* SiSrZn (No. 194): DFT-PBEsol (remark: without LO-TO splitting) top optical phonon 294 cm⁻¹
* Rb2ThAu2Te4 (C2/m): DFT (r2SCAN) (remark: without LO-TO splitting) top optical phonon 151 cm⁻¹
* AlInTe3 (No. 11), sheared by +1.2% between the [010] and [001] axes: r²SCAN+D3(BJ) (remark: without LO-TO splitting) top optical phonon 398 cm⁻¹
* Ag3S3SeV (No. 160): DFT (r2SCAN) (remark: without LO-TO splitting) top optical phonon 398 cm⁻¹
* Ba2Hf2O7Sr (No. 139): DFT (r2SCAN) (remark: without LO-TO splitting) top optical phonon 741 cm⁻¹
* BaO2V (No. 166): DFT (r2SCAN) (remark: not the ground state; without LO-TO splitting) top optical phonon 417 cm⁻¹
* Au2Sn (No. 139): DFT-PBEsol (remark: without LO-TO splitting) top optical phonon 136 cm⁻¹
* LuO6SbTi (No. 149): vdW-DF2 (remark: without LO-TO splitting) top optical phonon 635 cm⁻¹
* Au2GeHgTe4 (No. 121): DFT-PBEsol (remark: without LO-TO splitting) top optical phonon 202 cm⁻¹
* In2O3S3Si2 (No. 1), uniaxial [001] strain of +2%: DFT (r2SCAN) (remark: without LO-TO splitting) top optical phonon 871 cm⁻¹
* Nb3Zr4 (No. 139): DFT-PBEsol (remark: without LO-TO splitting) top optical phonon 179 cm⁻¹
* Mg2SSe (No. 166), (0001) plane strained biaxially by -1%: DFT-PBEsol (remark: without LO-TO splitting) top optical phonon 351 cm⁻¹
* Y2SnS (R-3m), on the lattice of Y2GeS: hybrid DFT (HSE06) (remark: without LO-TO splitting) top optical phonon 276 cm⁻¹
* Br2H5N (No. 44): HSE06+D3 (remark: without LO-TO splitting) top optical phonon 3329 cm⁻¹
* F6HgRb2Zn (No. 225): PET-MAD-S 1.6 (machine-learned potential) (remark: without LO-TO splitting) top optical phonon 495 cm⁻¹
* AsGaInN (No. 31): DFT-PBEsol (remark: without LO-TO splitting) top optical phonon 548 cm⁻¹
* Sc6WO12 (R-3): DFT-PBEsol (remark: without LO-TO splitting) top optical phonon 823 cm⁻¹
* LaN2STa (No. 99): DFT-PBEsol (remark: without LO-TO splitting) top optical phonon 593 cm⁻¹
* HfPd2TiW2 (No. 44), uniaxial [010] strain of +1.5%: DFT-PBEsol (remark: without LO-TO splitting) top optical phonon 288 cm⁻¹
* Ag2CaSr (No. 225): PET-MAD-S 1.6 (machine-learned potential) (remark: without LO-TO splitting) top optical phonon 161 cm⁻¹
* Hf3SnC (Pm-3m): DFT-PBEsol (remark: without LO-TO splitting) top optical phonon 546 cm⁻¹
* tungsten digermanide (No. 139), (001) plane strained biaxially by -2%: DFT-PBEsol (remark: without LO-TO splitting) top optical phonon 269 cm⁻¹
* AlGa2PSb2 (No. 119): DFT-PBEsol (remark: without LO-TO splitting) top optical phonon 351 cm⁻¹
* GaInS4Sr (No. 125): DFT (r2SCAN) (remark: without LO-TO splitting) top optical phonon 379 cm⁻¹
* Mg3Hg2ZnS6 (P3m1), on the lattice of Cd3Hg2ZnS6: hybrid DFT (HSE06) (remark: without LO-TO splitting) top optical phonon 374 cm⁻¹
* HfN3NbRu (No. 149): PET-OMat-S (machine-learned potential) (remark: without LO-TO splitting) top optical phonon 585 cm⁻¹
* Ge2Si3Sn5 (No. 44), (100) plane strained biaxially by -2.4%: DFT-PBEsol (remark: without LO-TO splitting) top optical phonon 417 cm⁻¹
* ClITl2 (No. 38): DFT (LDA) (remark: without LO-TO splitting) top optical phonon 113 cm⁻¹
* KScTe2 (No. 166): DFT-PBEsol (remark: without LO-TO splitting) top optical phonon 238 cm⁻¹
* BrH2I3Tl2 (No. 42), (001) plane strained biaxially by +1%: PET-MAD-S 1.6 (machine-learned potential) (remark: without LO-TO splitting) top optical phonon 1307 cm⁻¹
* CdPb5Se6 (No. 12): DFT (r2SCAN) (remark: without LO-TO splitting) top optical phonon 151 cm⁻¹
* C2HfNb2Ta (No. 156): PET-OMAD-S (machine-learned potential) (remark: without LO-TO splitting) top optical phonon 627 cm⁻¹